{"compound": "the transition state of the gas-phase protolysis In(CH3O)(CH3)2 + CH3OH → In(CH3O)2(CH3) + CH4", "system": "singlet path", "method": "ωB97X-D3(BJ)", "absolute value of the imaginary frequency [cm-1]": 1403, "overall charge on the first reactant's atoms by Hirshfeld (stockholder) partitioning [e]": 0.10}
{"compound": "saddle point of the gas-phase protolysis reaction MoOCl3 + (CH3)3CNH2 → MoO((CH3)3CNH)Cl2 + HCl", "system": "reaction path with 2S+1 = 2", "method": "ωB97X-D3(BJ)", "absolute value of the imaginary frequency [cm-1]": 300, "overall charge on the first reactant's atoms by Hirshfeld (stockholder) partitioning [e]": -0.08, "α minus β electron population on the first reactant's atoms": 0.94}
{"compound": "transition state of the gas-phase abstraction Ru(Me-amd)2(CO)2 + CH3 → Ru(CH3NC(CH2)NCH3)(Me-amd)(CO)2 + CH4", "system": "doublet path; Me-amd: N,N'-dimethylacetamidinate", "method": "ωB97X-D3(BJ)", "absolute value of the imaginary frequency [cm-1]": 1734, "overall charge on the first reactant's atoms by Hirshfeld (stockholder) partitioning [e]": -0.01, "α minus β electron population on the first reactant's atoms": 0.47}
{"compound": "transition state of the gas-phase abstraction Al(CH3CH(CH3)O)(CH3)2 + H → Al(CH3C(CH3)O)(CH3)2 + H2", "system": "reaction path with 2S+1 = 2", "method": "ωB97X-D3(BJ)", "absolute value of the imaginary frequency [cm-1]": 535, "Al–H distance for the extra bond between the two reactants [Å]": 2.16, "Al–H Mayer BO (additional inter-reactant bond)": 0.25, "overall charge on the first reactant's atoms by Hirshfeld (stockholder) partitioning [e]": -0.05, "α minus β electron population on the first reactant's atoms": 0.47}
{"compound": "first-order saddle point on the gas-phase protolysis pathway from WH(O)2Cl + H2 to WH2(O)2 + HCl", "system": "reaction path with spin multiplicity 1", "method": "ωB97X-D3(BJ)", "absolute value of the imaginary frequency [cm-1]": 492, "W–H distance for the extra bond between the two reactants [Å]": 2.14, "W–H Mayer BO (additional inter-reactant bond)": 0.15, "overall charge on the first reactant's atoms by Hirshfeld (stockholder) partitioning [e]": -0.05}
{"compound": "transition state of the gas-phase reaction HfCpCl3 + cyclo[OSiH2OSiH2OSiH2OSiH2] → Hf(OSiH2OSiH2OSiH2OSiH2(cyclo[CHCHCHCHCH]))Cl3", "system": "singlet path; second reactant: a molecular model of a siloxane ring of four Si; surface modeled: silica", "method": "ωB97X-D3(BJ)", "remark": "another of the model's groups binds in the highest saddle, which may lie too low", "absolute value of the imaginary frequency [cm-1]": 143, "Hf–O Mayer BO (additional inter-reactant bond)": 0.22, "C–Si distance for the extra bond between the two reactants [Å]": 2.74, "C–Si Mayer BO (additional inter-reactant bond)": 0.20, "overall charge on the first reactant's atoms by Hirshfeld (stockholder) partitioning [e]": -0.09}
{"compound": "transition state of the gas-phase oxidative addition Rh(EtCp) + H2O → RhH(EtCp)(OH)", "system": "triplet pathway", "method": "ωB97X-D3(BJ)", "absolute value of the imaginary frequency [cm-1]": 1093, "overall charge on the first reactant's atoms by Hirshfeld (stockholder) partitioning [e]": 0.15, "α minus β electron population on the first reactant's atoms": 1.76}
{"compound": "first-order saddle point on the gas-phase protolysis pathway from SnH3Cl + H2 to SnH4 + HCl", "system": "reaction path with spin multiplicity 1", "method": "ωB97X-D3(BJ)", "absolute value of the imaginary frequency [cm-1]": 1024, "Sn–H distance for the extra bond between the two reactants [Å]": 2.11, "Sn–H Mayer BO (additional inter-reactant bond)": 0.17, "overall charge on the first reactant's atoms by Hirshfeld (stockholder) partitioning [e]": -0.04}
{"compound": "transition state of the gas-phase protolysis MoCp2Cl2 + HCl → MoCpCl3 + CpH", "system": "reaction path with spin multiplicity 1", "method": "ωB97X-D3(BJ)", "remark": "spin-contaminated", "absolute value of the imaginary frequency [cm-1]": 875, "overall charge on the first reactant's atoms by Hirshfeld (stockholder) partitioning [e]": -0.02, "magnitude of the net spin population on the first reactant's atoms": 0.01}
{"compound": "transition state of the gas-phase reaction Ru(acac)2(CO) + cyclo[NHSiH2NHSiH2] → RuH(cyclo[NSiH2NHSiH2])(acac)2(CO)", "system": "singlet path; second reactant: a molecular model of a silazane ring of two Si; surface modeled: silicon nitride; acac: acetylacetonate", "method": "ωB97X-D3(BJ)", "absolute value of the imaginary frequency [cm-1]": 254, "overall charge on the first reactant's atoms by Hirshfeld (stockholder) partitioning [e]": 0.44}
{"compound": "transition state of the gas-phase ligand exchange Ni(tmeda)Cl2 + SiH2I2 → Ni(tmeda)ClI + SiH2ClI", "system": "triplet path; tmeda: tetramethylethylenediamine", "method": "ωB97X-D3(BJ)", "absolute value of the imaginary frequency [cm-1]": 96, "overall charge on the first reactant's atoms by Hirshfeld (stockholder) partitioning [e]": 0.18, "α minus β electron population on the first reactant's atoms": 1.93}
{"compound": "the transition state of the gas-phase protolysis Si(CH3)4 + HBr → SiBr(CH3)3 + CH4", "system": "singlet path", "method": "ωB97X-D3(BJ)", "absolute value of the imaginary frequency [cm-1]": 199, "Si–H distance for the extra bond between the two reactants [Å]": 1.86, "Si–H Mayer BO (additional inter-reactant bond)": 0.18, "overall charge on the first reactant's atoms by Hirshfeld (stockholder) partitioning [e]": 0.41}
{"compound": "transition state of the gas-phase oxidative addition MoHCp(CO)2 + Si2H6 → MoH(SiH3)2Cp(CO)2", "system": "reaction path with spin multiplicity 1", "method": "ωB97X-D3(BJ)", "absolute value of the imaginary frequency [cm-1]": 408, "overall charge on the first reactant's atoms by Hirshfeld (stockholder) partitioning [e]": 0.06}
{"compound": "first-order saddle point on the gas-phase protolysis pathway from SiH2Cl2 + HBr to SiHBrCl2 + H2", "system": "reaction path with spin multiplicity 1", "method": "ωB97X-D3(BJ)", "absolute value of the imaginary frequency [cm-1]": 822, "Si–H distance for the extra bond between the two reactants [Å]": 1.79, "Si–H Mayer BO (additional inter-reactant bond)": 0.23, "overall charge on the first reactant's atoms by Hirshfeld (stockholder) partitioning [e]": 0.15}
{"compound": "transition state of the gas-phase oxidative addition IrCp + CH3OH → IrH(CH3O)Cp", "system": "triplet pathway", "method": "ωB97X-D3(BJ)", "absolute value of the imaginary frequency [cm-1]": 1356, "overall charge on the first reactant's atoms by Hirshfeld (stockholder) partitioning [e]": 0.03, "α minus β electron population on the first reactant's atoms": 1.69}
{"compound": "transition state of the gas-phase ligand exchange PtH(MeCp)(CH3)2 + AlH3 → PtH2(MeCp)(CH3) + AlH2(CH3)", "system": "singlet pathway, elementary step 1 of 2", "method": "ωB97X-D3(BJ)", "absolute value of the imaginary frequency [cm-1]": 342, "Pt–Al distance for the extra bond between the two reactants [Å]": 2.75, "Pt–Al Mayer BO (additional inter-reactant bond)": 0.25, "overall charge on the first reactant's atoms by Hirshfeld (stockholder) partitioning [e]": 0.25}